* SnF<sub>4</sub> (001) surface, reaction Sn* + THF(g) → Sn(THF)* at a top Sn atom (originally bonded to 6 F), 1.65 nm² cell: ωB97M-V//r²SCAN+rVV10 (remark: not checked against measurements) ΔE of ligand uptake -1.44 eV
* surface-fluorinated monoclinic HfO<sub>2</sub>(-111) (F coverage: 18.3 atoms/nm²), reaction Hf* + F* + Hdmae(g) → Hf(dmae)* + HF(g) (dmae = 2-dimethylaminoethoxide) at a top Hf atom (originally bonded to 6 F; already out on the surface, 6.3 Å from its lattice site), in a rebuilt form of the surface, 1.31 nm² cell: r²SCAN+rVV10 (remark: not checked against measurements; the surface has many rebuilt forms, and lower ones may exist; the surface is metastable, as it has a lower form) ΔE of ligand uptake -0.85 eV